[PET-MAD-S 1.6 (machine-learned potential)] orthorhombic Pb2CdSe2Te (Immm, #71), neutral tellurium on the selenium site, pure-element reservoirs, 30-atom supercell: defect formation energy = 0.4 eV
[HSE12s] tetragonal Rh3BSn (I4/mcm, #140), antimony atom occupying a tin lattice site, 1/6 substitution: DOS near EF (about ±0.4 eV) = 0.300 states/eV per atom
[DFT-PBEsol] TaNiSi (R-3m), (10-11) surface, 9.9 Å film: surface energy σ = 2.4 J/m²
[vdW-DF2] cubic Fr2RbLuF6 (Fm-3m, #225), (110) face, 10.2 Å slab: E_vac − E_CBM = 2.7 eV
[DFT (r2SCAN)] cubic TiMnIrSn (F-43m, #216): a-axis length = 6.195 Å, ρ = 11.56 g/cc, mean nearest-neighbour distance = 2.682 Å, shortest interatomic distance d_min = 2.682 Å
[DFT (r2SCAN)] CuC4N2H4Cl2, zinc atom occupying a copper lattice site in a sheet, 1/4 substitution (remark: doubtful: two programs disagree under PBEsol): M_tot per cell = 3 μB, maximum local spin moment = 0.617 μB
[r²SCAN+rVV10] trigonal Ti2MnTe6 (P-3m1, #164), neutral manganese self-interstitial, 36-atom supercell: DOS near EF (about ±0.4 eV) = 0.527 states/eV per atom, spin polarization near EF = 20.57 %, M_tot per cell = 16.54 μB, maximum local spin moment = 4.041 μB
[PET-OMAD-S (machine-learned potential)] ZrAuZn2 (Fm-3m): longitudinal acoustic velocity (polycrystalline average) = 4.128 km s⁻¹, polycrystalline shear wave velocity = 1.985 km s⁻¹, Debye characteristic temperature from elastic data = 263.4 K
[DFT (r2SCAN)] orthorhombic PdAu14In (Amm2, #38), neutral gold monovacancy (site 1 of 7), 32-atom supercell: mean radial displacement of the defect's first coordination shell (positive outward) = -0.054 Å, maximum displacement of a host atom from its unrelaxed position = 0.077 Å
[r²SCAN+rVV10] GeBiSbTe4 (Pm): average electron effective mass = 0.21 m_e
[SevenNet-0 (machine-learned potential)] trigonal CsKTeSe (P3m1, #156): C44 = 6.90 GPa, VRH Poisson's ratio = 0.273, longitudinal acoustic velocity (polycrystalline average) = 2.269 km s⁻¹, polycrystalline shear wave velocity = 1.267 km s⁻¹, Debye characteristic temperature from elastic data = 117.5 K
[DFT-PBEsol] monoclinic Rb4K2Fe2O5 (Cm, #8), barium atom occupying a potassium lattice site, 1/4 substitution: a-axis length = 6.967 Å, b-axis lattice constant = 11.38 Å, lattice parameter c = 6.880 Å, mean distance between the dopant and its 4 nearest neighbours = 2.542 Å, lattice volume change on a per-atom basis = 0.584 %
[HISS] tetragonal VPd (P4/nmm, #129) (remark: doubtful): mean Fermi velocity ⟨vF⟩ = 3.018 10⁵ m/s
[BLYP] rhombohedral MgFeCr3AlO8 (R3m, #160), fluorine atom occupying an oxygen lattice site (next to 3 Cr and 1 Fe), 1/16 substitution (remark: not the ground state): DOS near EF (about ±0.4 eV) = 0.261 states/eV per atom, spin polarization near EF = -80.60 %, M_tot per cell = 25.04 μB, maximum local spin moment = 3.433 μB
[TM] trigonal Cd2ZnSeTe2 (P3m1, #156), iodine atom occupying a tellurium lattice site (site 3 of 4), 1/16 substitution (remark: doubtful: it includes the strain energy of another functional's geometry): ΔE_sub = 0.6 eV
[WC] tetragonal BaPdP (I4_1md, #109), (100) face, 6.6 Å slab (remark: doubtful: it includes the strain energy of another functional's geometry): surface energy σ = 1.0 J/m²